Simulation summary

## rubidium tin oxide Rb<sub>2</sub>SnO<sub>2</sub> [No. 19]
HSE06 hybrid DFT results
theoretical energy gap: 3.08 eV

## Ruddlesden-Popper barium orthostannate
r2SCAN0 results
theoretical energy gap: 5.78 eV

## BeMgGe<sub>2</sub>P<sub>4</sub> [No. 82]
B3LYP results
theoretical energy gap: 2.24 eV

## manganese iron sulfide Mn<sub>3</sub>FeS<sub>6</sub> [No. 6]
HSE06 hybrid DFT results
theoretical energy gap: 1.74 eV

## Ga<sub>4</sub>HgAs<sub>4</sub>Se [No. 160]
HSE06 hybrid DFT results
theoretical energy gap: 0.87 eV

## SnCd<sub>2</sub>SiP<sub>4</sub> [No. 82]
an optimally tuned hybrid with spin-orbit coupling results
theoretical energy gap: 1.95 eV

## lead gold oxide PbAu<sub>3</sub>O<sub>6</sub> [No. 148]
HSE06 hybrid DFT results
theoretical energy gap: 0.43 eV

## zircon-type NbBO<sub>4</sub>
an optimally tuned hybrid with spin-orbit coupling results
theoretical energy gap: 4.73 eV